When a two-dimensional crystal of Hf1 S1 Se5 Sn2 [Cm, monoclinic] (2L) is calculated with HSE06@PBE (remark: doubtful), the electron affinity (EA) is 5.46 eV.
When an orthorhombic perovskite calcium manganese oxide(100) slab (thickness t = 5.3 Å) is calculated with LAK (remark: not the ground state), the electron affinity (EA) is 4.54 eV.
When the (11-20) surface of CdZnS2 [P3m1] (7.9 Å film) is calculated with PBEsol, the electron affinity (EA) is 3.99 eV.
We ran HSE06@PBE on a zinc-blende ZnTe(110) slab (thickness t = 17.5 Å) and found that its electron affinity (EA) is 3.28 eV. As measured, ZnTe (cubic, F-43m) has an electron affinity of 3.53 eV (298 K).
When a Ge1 Sb2 Se4(11-20) slab [R-3m, rhombohedral] (thickness t = 7.7 Å) is calculated with PBEsol, the electron affinity (EA) is 4.23 eV.
When a tetragonal tungstia(100) slab [P4/ncc, tetragonal] (thickness t = 7.9 Å) is calculated with LDA, the electron affinity (EA) is 6.86 eV. When WO3 (P21/c) is measured, the electron affinity is 6.4 eV.
When a (111) film of CaCl2 (about 8 Å thick) is calculated with PBE, the electron affinity (EA) is 2.37 eV.
We ran PBEsol+D3 on an alpha-quartz silicon(IV) oxide(0001) slab [P3221, trigonal] (thickness t = 10.9 Å) and found that its electron affinity (EA) is 4.59 eV. Experiment gives SiO2 (phase not stated) an electron affinity of 0.9 eV.